At the AM05 level, NaNF6 (Fm-3m) (remark: doubtful) shows a direction-averaged hole mass m<sub>h</sub> (harmonic mean) of 6.155 m_0.
At the optB88-vdW level, AlCo (#166) (C2/m order) shows a total magnetic moment per atom of 0.31 Bohr magnetons per atom.